Calculated properties

## α-cristobalite SiO2(101) with 4.9 single silanols per nm², band of the bend of OH bonded to Si (mixed with the motion of the slab's own bonds; the lower in wavenumber of 2 such; one mode per cell) at the reacting site after the step Mo(CO)6 → Mo(CO)5* + CO, 1.6 nm² cell
rev-vdW-DF2 results
remark: such values missed their lab check in r2SCAN+rVV10; the product may have lower forms; less sure, as it couples to atoms that were held
vibrational frequency in the harmonic approximation: 813 cm^-1